Computed values

| crystal | case | functional | min. Wiberg BO for Nb–O(carboxyl) | WBI_max for Nb–O(carboxyl) | Wiberg bond order between Nb and the oxo ligand | niobium–hydroxo Wiberg bond order (WBO) | lowest Nb–OH2 Wiberg bond index | maximum niobium–water bond order (Wiberg) |
|---|---|---|---|---|---|---|---|---|
| [NbO(C₃H₂O₄)(OH)(H₂O)₂] dissolved in water | distorted octahedral, singlet, ligand bound by 2 carboxyl O; ligand, in any protonation state: malonate | ωB97M-V/SMD//B3LYP-D4 with no outer waters | 0.50 | 0.62 | 1.90 | 0.91 | 0.20 | 0.35 |